{"formula": "[1-210](10-15) symmetric tilt GB (tilt axis, then GB plane) in hcp Hf", "xc": "r²SCAN", "minimum Hf-Hf distance [Å]": 2.83}
{"formula": "the (-122) twin boundary in monoclinic HfO2", "xc": "r²SCAN", "shortest Hf-Hf distance [Å]": 3.13, "minimum Hf-O distance [Å]": 1.94, "shortest O-O distance [Å]": 2.41}